Calculated properties

WCl5* + B* → WCl4* + BCl* on W(110) | RPBE//rev-vdW-DF2 (remark: this method puts whole depositions too far uphill) | ΔEr (each adsorbed species calculated separately): -0.45 eV
the reaction Mo(NH)F2* → Mo(NH)F* + F* on Mo/N-terminated β-Mo2N(001) | harmonic transition-state theory on r²SCAN+rVV10//rev-vdW-DF2 (remark: the same calculation in rev-vdW-DF2 missed its lab check on barriers) | decadic logarithm of the forward rate coefficient in s⁻¹ at 200 °C: 8.0 | decadic logarithm of the forward rate coefficient in s⁻¹ at 300 °C: 8.9 | decadic logarithm of the forward rate coefficient in s⁻¹ at 400 °C: 9.4 | log10 kb (s⁻¹ per site, unit coverages) at 300 °C: 8.0
dissociative electron capture by gaseous RhI(CO)2 to give Rh(CO)2⁻ and atomic iodine | r²SCAN-D4//ωB97X-D3(BJ) (remark: not checked against measurements) | thermochemical reaction threshold ΔE(0 K): 0.53 eV
silanol-terminated SiO2 (α-cristobalite, (101) face) with 4.9 single ≡Si–OH sites per nm², C atom (in C12H31AlN3; bonded to 2 H, N and C; C-N 1.51 Å, C-C 1.51 Å; one of 2 alike) of reacted Al(NEt2)3 (turned into C12H31AlN3 (with H from the slab, on O)), coverage 0.61 × 10¹⁴ cm⁻² | PBEsol ΔSCF on r²SCAN+rVV10 geometries (remark: its lab check passed, but had no case like this; other products may be lower) | C 1s core-level binding energy (CLBE, from the surface's pre-adsorption vacuum level, aligned to one measured peak): 291.57 eV
the gas-phase dissociative ionization e⁻ + MoCp2 → MoCp⁺ + Cp + 2 e⁻ | ωB97M-V//ωB97X-D3(BJ) (remark: not checked against measurements) | thermochemical reaction threshold ΔE(0 K): 11.18 eV
Σ3(774)/(558)[1-10] asymmetric tilt GB in bcc Nb | r2SCAN meta-GGA (remark: may depend on the cell's size) | closest Nb-Nb approach: 2.49 Å
gaseous IrF3(OH), name: trifluoro(hydroxo)iridium | ωB97M-V//ωB97X-D3(BJ) (remark: a ground state's spin is unsure; spin-contaminated) | change in cation energy upon geometry optimization from the neutral structure: -0.49 eV
amorphous In-Ga-Zn-O (In:Ga:Zn = 1:2:1), In atom (bonded to 5 O at 2.08 to 2.27 Å), undefected host, quenched structure no. 1 | r²SCAN with semicore states (remark: such values missed their lab check, which had only other elements; a learned potential made the glass) | QCC C_Q for In-115: -182 MHz